DFT results

1. Pt2GeSi (Pmn21), (100) surface, 5.4 Å film: PBE density of states within about 0.2 eV of the Fermi energy 0.421 states/eV per atom
2. (110) Ni$_5$Li$_4$Ga surface (P4/m, #83), 4.4 Å film: PBE (remark: doubtful) density of states within about 0.2 eV of the Fermi energy 0.943 states/eV per atom
3. NiSi (Pmmn), (001) surface, 9.4 Å film: PBE density of states within about 0.2 eV of the Fermi energy 0.469 states/eV per atom
4. (110) TaTiRu$_2$ surface (P4/mmm, #123), 4.3 Å film: PW91 (remark: doubtful) density of states within about 0.2 eV of the Fermi energy 0.800 states/eV per atom
5. (11-20) CoAg surface (P-6m2, #187), 4.0 Å film: PBEsol density of states within about 0.2 eV of the Fermi energy 1.006 states/eV per atom, spin polarization near the Fermi level -63.87 %, maximum local spin moment 1.908 Bohr magnetons
6. (010) ZrTiSi$_2$ surface (Pmn2$_1$, #31), 20.1 Å film: PBE density of states within about 0.2 eV of the Fermi energy 0.480 states/eV per atom
7. AuCu2Sn (Cmcm): PBE+D3(BJ) density of states within about 0.2 eV of the Fermi energy 0.263 states/eV per atom
8. BaSi2 (P6/mmm), (11-20) surface, 4.1 Å film: r2SCAN density of states within about 0.2 eV of the Fermi energy 0.352 states/eV per atom
9. Cu$_4$Zn (I4/m, #87): revPBE density of states within about 0.2 eV of the Fermi energy 0.283 states/eV per atom
10. CSi$_3$ (R3m, #160): PBEsol density of states within about 0.2 eV of the Fermi energy 0.221 states/eV per atom, average v$_F$ 7.887 10⁵ m/s
11. VIrO$_4$ (Cmmm, #65): RPBE density of states within about 0.2 eV of the Fermi energy 0.504 states/eV per atom
12. (100) CoAgSn$_2$ surface (Pmn2$_1$, #31), 7.8 Å film: PBE density of states within about 0.2 eV of the Fermi energy 0.720 states/eV per atom
13. (110) CsCl-type LiPb surface, 9.9 Å film: PBE+D3 density of states within about 0.2 eV of the Fermi energy 0.466 states/eV per atom
14. (100) TaNbN$_2$ surface (Imm2, #44), 5.9 Å film: rev-vdW-DF2 density of states within about 0.2 eV of the Fermi energy 0.625 states/eV per atom
15. GdLi (Pm-3m), (110) surface, 5.2 Å film: PW91 (remark: doubtful) density of states within about 0.2 eV of the Fermi energy 1.249 states/eV per atom, spin polarization near the Fermi level -1.11 %
16. thorium digermanide (ThGe$_2$) (I4$_1$/amd, #141), (110) surface plane, 7.1 Å film: r2SCAN+SOC density of states within about 0.2 eV of the Fermi energy 0.444 states/eV per atom
17. Pt2Mo-type VNi$_2$: PBEsol density of states within about 0.2 eV of the Fermi energy 0.847 states/eV per atom, average v$_F$ 3.508 10⁵ m/s
18. (11-20) ZrWC$_2$ surface (P-6m2, #187), 4.6 Å film: LDA density of states within about 0.2 eV of the Fermi energy 0.711 states/eV per atom
19. (001) Ni$_2$GeSi surface (P2$_1$, #4), 9.2 Å film: r2SCAN+rVV10 density of states within about 0.2 eV of the Fermi energy 0.292 states/eV per atom
20. (110) PtNiZn$_2$ surface (Pmmm, #47), 4.3 Å film: vdW-DF-cx (remark: doubtful) density of states within about 0.2 eV of the Fermi energy 0.394 states/eV per atom
21. Ti2SiGe (P21/m), (010) surface, 7.3 Å film: PBEsol density of states within about 0.2 eV of the Fermi energy 0.712 states/eV per atom
22. (10-10) InAl$_2$ surface (P-3m1, #164), 8.0 Å film: PBE+D3(BJ) density of states within about 0.2 eV of the Fermi energy 0.492 states/eV per atom
23. (001) B20 AuBe surface, 7.0 Å film: r2SCAN+D3(BJ)-ATM density of states within about 0.2 eV of the Fermi energy 0.285 states/eV per atom
24. (11-20) hexagonal MnNiGe surface, 6.1 Å film: LDA density of states within about 0.2 eV of the Fermi energy 0.881 states/eV per atom, spin polarization near the Fermi level -20.75 %, maximum local spin moment 3.705 Bohr magnetons